ZrMn₂N (zirconium manganese nitride) (P4/nmm) | r2SCAN+rVV10 | bulk modulus: 141 GPa | G-modulus: 103 GPa | Young's modulus E: 249 GPa
RbPt₄Sb₂ (rubidium platinum antimonide) (Cmmm) | r2SCAN+rVV10 | bulk modulus: 56 GPa | G-modulus: 30 GPa | Young's modulus E: 76 GPa
NbRhSb (F-43m) | DFT (r2SCAN) | bulk modulus: 164 GPa | G-modulus: 46 GPa | Young's modulus E: 126 GPa
TiO2(B) (C2/m) | r2SCAN+U | bulk modulus: 198 GPa | G-modulus: 67 GPa | Young's modulus E: 182 GPa [observed: TiO2 (phase not stated): shear modulus = 111 GPa, Young's modulus = 288 GPa (polycrystal, 298 K); TiO2 (rutile, P42/mnm): bulk modulus = 216 GPa (298 K)]